DFT results

Formula, Space group, Functional, V/N [Å³/atom]
Eu2SbH, P4/nmm, r²SCAN, 25.0